When a P dopant on an Y site in yttrium aluminum garnet (Al5O12Y3) is calculated with r2SCAN with HSE06 band edges (remark: a further charge may be stable), the highest stable defect charge state is 2 e and the lowest thermodynamically stable charge state is 0.00 e.
When a K dopant on a Zr site in baddeleyite (O2Zr) is calculated with HSE (remark: the carriers may be the host's own; a charge may not be stable), the highest stable defect charge state is 1 e.
When an As dopant on a Te site in paratellurite (O2Te) is calculated with HSE (remark: not checked against measurements), the highest stable defect charge state is 1 e and the lowest thermodynamically stable charge state is -1 e.
We ran HSE on P on C's site in 3C-SiC (space group F-43m) (remark: a further charge may be stable; this method missed its lab check) and found that its highest stable defect charge state is 1 e and its lowest thermodynamically stable charge state is 0.00 e.
When a Ti interstitial defect in tetragonal HfO2 is calculated with r2SCAN with HSE06 band edges (remark: a lower state may be missing; a further charge may be stable), the highest stable defect charge state is 4 e and the lowest thermodynamically stable charge state is 0.00 e.
We ran HSE on a Nb dopant on a Ga site in alpha-Ga2O3 (remark: a further charge may be stable) and found that its highest stable defect charge state is 2 e and its lowest thermodynamically stable charge state is 0.00 e.
We ran DD-RSH-CAM on F on P's site in zinc-blende InP (space group F-43m) (remark: a lower state may be missing) and found that its highest stable defect charge state is 2 e.
We ran r2SCAN with HSE06 band edges on an As interstitial defect in β-MoSi2 (remark: a further charge may be stable; a lower state may be missing; this method missed its lab check) and found that its highest stable defect charge state is 0.00 e and its lowest thermodynamically stable charge state is -1 e.
When a Ge dopant on an Al site in zinc blende AlAs (space group F-43m, No. 216) is calculated with HSE (remark: a further charge may be stable; this method missed its lab check), the highest stable defect charge state is 1 e and the lowest thermodynamically stable charge state is 0.00 e.
We ran r2SCAN with HSE06 band edges on a Sn dopant on an As site in zinc blende AsB (remark: this method missed its lab check) and found that its highest stable defect charge state is 0.00 e and its lowest thermodynamically stable charge state is -1 e.
When a Ga dopant on a Ge site in rutile GeO2 (space group P42/mnm, No. 136) is calculated with HSE (remark: a further charge may be stable; not checked against measurements), the highest stable defect charge state is 0.00 e and the lowest thermodynamically stable charge state is -1 e.
When a Nb dopant on a Ti site in tetragonal perovskite BaO3Ti is calculated with HSE (remark: the perfect host is probably unstable at 0 K; a further charge may be stable; this method missed its lab check), the highest stable defect charge state is 1 e and the lowest thermodynamically stable charge state is 0.00 e.
When a H interstitial defect in 2H-S2W is calculated with DD-RSH-CAM (remark: not checked against measurements), the highest stable defect charge state is 1 e and the lowest thermodynamically stable charge state is -1 e.
We ran r2SCAN with HSE06 band edges on Zn on Al's site in α-Al2O3 (space group R-3c) (remark: a further charge may be stable; this method missed its lab check) and found that its highest stable defect charge state is 0.00 e and its lowest thermodynamically stable charge state is -1 e.
When a Mg dopant on a Nb site in rhombohedral LiNbO3 (space group R3c, No. 161) is calculated with DD-RSH-CAM (remark: a further charge may be stable), the highest stable defect charge state is 2 e and the lowest thermodynamically stable charge state is -3 e.
When an Al dopant on a Pb site in antiferroelectric O3PbZr (Wyckoff position 4h, coordinated by 8 O at 2.73 Å on average) is calculated with r2SCAN with HSE06 band edges (remark: a further charge may be stable; this method missed its lab check), the highest stable defect charge state is 1 e and the lowest thermodynamically stable charge state is 0.00 e.
We ran DD-RSH-CAM on an In dopant on an Al site in Al7BN8 (space group Cm, No. 8) (ordered compound, not a random alloy, Wyckoff site 4b, 4 × N at d_avg = 1.90 Å) (remark: a charge may not be stable) and found that its highest stable defect charge state is 4 e.
When a H dopant on a Se site in 2H-MoSe2 is calculated with r2SCAN+rVV10 with HSE06 band edges (remark: this method missed its lab check), the highest stable defect charge state is 1 e and the lowest thermodynamically stable charge state is -1 e.
We ran HSE on I on Si's site in FeSi-type RuSi (space group P213) (remark: a charge may not be stable; a further charge may be stable; this method missed its lab check) and found that its highest stable defect charge state is 3 e.
We ran r2SCAN+rVV10 with HSE06 band edges on a Ta dopant on a Mo site in rhombohedral MoS2 (remark: this method missed its lab check) and found that its highest stable defect charge state is 0.00 e and its lowest thermodynamically stable charge state is -1 e.
We ran r2SCAN with HSE06 band edges on interstitial Ar in hexagonal La2O3 (space group P-3m1) (remark: the carriers may be the host's own; a lower state may be missing; the guest may have taken a host atom's site; a further charge may be stable) and found that its highest stable defect charge state is 2 e.
We ran HSE on Si on Se's site in 2H-WSe2 (space group P63/mmc) and found that its highest stable defect charge state is 0.00 e.
When Hf on Mg's site in MgO (space group Fm-3m) is calculated with HSE (remark: a further charge may be stable), the highest stable defect charge state is 2 e and the lowest thermodynamically stable charge state is 0.00 e.
We ran DD-RSH-CAM on a B dopant on a P site in zinc blende AlP (remark: a further charge may be stable) and found that its highest stable defect charge state is 0.00 e and its lowest thermodynamically stable charge state is -2 e.